First-principles data

PBEsol (partly with r²SCAN force constants) + T-matrix and Boltzmann transport predicts that a Cl interstitial defect (Clᵢ) in diamond (C) (charge +1, no free-carrier scattering, 1e20 defects/cm³) (remark: the same calculation in r2SCAN missed its lab check on dopants that give free carriers; from a small supercell, whose images affect the defect strongly) has an average phonon-defect scattering rate at 4 THz due to force-constant changes only of 1.2 ns⁻¹, an average phonon-defect scattering rate at 6 THz due to force-constant changes only of 9.8 ns⁻¹, an average phonon-defect scattering rate at 8 THz due to force-constant changes only of 90 ns⁻¹, an average phonon-defect scattering rate at 12 THz due to force-constant changes only of 90 ns⁻¹, an average phonon-defect scattering rate at 16 THz due to force-constant changes only of 130 ns⁻¹ and an average phonon-defect scattering rate at 24 THz due to force-constant changes only of 180 ns⁻¹.
harmonic transition-state theory on r²SCAN+rVV10//rev-vdW-DF2 predicts that the reaction Ru(CH3C(O)CHC(CH2)O)(acac)(CO)2* → Ru(acac)(CO)2* + CH3C(O)CHC(CH2)O* on Ru(10-11) (acac: acetylacetonate) (remark: the same calculation in rev-vdW-DF2 missed its lab check on barriers; close to its periodic image, so may depend on the cell's size) has a log10 of the rate constant of the forward reaction in s⁻¹ at 200 °C of 6.8, a log10 of the rate constant of the forward reaction in s⁻¹ at 300 °C of 7.6, a log10 of the rate constant of the forward reaction in s⁻¹ at 400 °C of 8.2 and a 300 °C reverse rate constant per site at unit coverages, log10(k/s⁻¹) of -0.5.
r²SCAN+rVV10//rev-vdW-DF2 gives Rh(CH₂CHCH₂)₂(CH₂CCH₂)* → Rh(CH₂CHCH₂)₂* + CH₂CCH₂* over the Si-terminated (011) facet of RhSi (MnP-type structure, b < a < c) (remark: the same calculation in rev-vdW-DF2 missed its lab check) an activation energy (Ea) relative to the adsorbed reactant state of 0.71 eV.
harmonic transition-state theory on RPBE//rev-vdW-DF2 gives WF₂* → WF* + F* on W(110) a log10 of the rate constant of the forward reaction in s⁻¹ at 200 °C of 8.1, a log10 of the rate constant of the forward reaction in s⁻¹ at 300 °C of 9.0, a log10 of the rate constant of the forward reaction in s⁻¹ at 400 °C of 9.7 and a 300 °C reverse rate constant per site at unit coverages, log10(k/s⁻¹) of 8.8.
PBEsol (partly with r²SCAN force constants) + T-matrix predicts that a Fe interstitial defect (Feᵢ) in beta-Si₃N₄ in P6₃/m, no. 176 (charge +1, 3 unpaired electrons) (remark: not checked against measurements; the defect's scattering is probably a little low; a weak resonance can come from the cell's size; leaves out scattering by the defect's spin or reorientation; this method makes the pure crystal's conductivity far too high) has a resonance frequency for phonon scattering of 3.6 THz.
CCSD(T) with measured sublimation enthalpies and rev-vdW-DF2's formation energy of the solid predicts that the reaction Pt(MeCp)(CH3)3(g) + SiH2Cl2(g) → PtSi(s) + cyclo[C(CH2)CHCHCHCH](g) + 3/2 C2H4(g) + 2 H2(g) + 2 HCl(g) has a 298 K reaction enthalpy of 1.08 eV.
r²SCAN+rVV10 predicts that the reaction O-H* + O-Zr(C5H5)(NMe2)2* → (O)2Zr(C5H5)(NMe2)* + HNMe2 (later ligand exchange; following O-H* + ZrCp(NMe2)3 → O-Zr(C5H5)(NMe2)2* + HNMe2; the grafted Zr is bonded to one O and two OH of the surface) on hydroxylated α-Al₂O₃ substrate, (0001) face, bridging OH site density 15.3 nm⁻² (1.37 nm² cell) (remark: not checked against measurements) has a reaction energy ΔEr to the isolated products of 0.27 eV, a reaction energy to separated products at the most favourable site found of 0.01 eV, a ΔEr to the adsorbed product state, prior to desorption of -0.31 eV and a ΔE_des of the gaseous product of 0.57 eV.
r²SCAN+rVV10 gives sphalerite-type GaN with Nd occupying 16.7% of the cation sublattice (stress-free, one quasi-random Ga40Nd8N48 cell) (remark: not checked against measurements) a lattice parameter a of 4.643 Å.
DFT-r2SCAN gives a Ga atom (bonded to 5 O; to 4 O without the defect; 2.39 Å from the defect) at interstitial H (charge -1; as a hydroxyl; nearest metals Ga at 2.4 Å, Zn at 2.6 Å, Ga at 2.6 Å, Ga at 2.6 Å and In at 2.9 Å) in amorphous oxide with a metal composition of In:Ga:Zn = 2:1:1 (remark: not checked against measurements; a learned potential made the glass; the structure isn't a minimum in HSE06; metals trap two of the electrons, and in HSE06 such forms are almost never as stable as charge +1; includes a lasting rearrangement of the glass; without the cell's charged background, about 0.2 eV higher per unit of positive charge; with the core hole its sign may differ) an initial-state contribution to the Ga 1s binding energy shift from the average over Ga atoms in the defect-free film of 0.43 eV and an initial-state Ga 1s core-level shift (CLS) from the same atom's binding energy in the pristine structure of 0.41 eV.
ωB97M-V//ωB97X-D3(BJ) gives gaseous Co(NH2NH)Cp a spin multiplicity M of the ground electronic state of 2.
r²SCAN+rVV10 with PBEsol's Born charges and ε∞ gives perovskite-type SrTiO₃ co-doped on the Ti sublattice with 1 Al and 1 Ta per 8 formula units (lowest arrangement found, stress-free, space group Pm, pseudocubic axes a ≤ b ≤ c, single domain at 0 K and fixed strain) (remark: this method missed its lab check; functionals disagree over twofold along one direction; the cell is polar, so this may be a frozen ferroelectric's response; omits the quantum motion that keeps real SrTiO3 non-polar) a minimum eigenvalue of the total (electronic + ionic) dielectric tensor of 94.3, a middle eigenvalue of ε_static of 107 and a maximum static dielectric eigenvalue ε_max of 331.
DFT-r2SCAN predicts that interstitial N next to interstitial O in 4H-SiC in P63mc (4H polytype, charge -1, Cs symmetry, local vibrational mode: the highest of 5, mainly a stretch of C-N) has a proportion of the vibrational mode's kinetic energy localised on the nitrogen of the defect of 0.63, a mode KE fraction on one C (1.42 Å from defect N) of 0.32, a mode KE fraction on one Si (1.69 Å from defect N) of 0.02 and a vibration angle of the defect's N atom with respect to the c-axis of 90 degrees.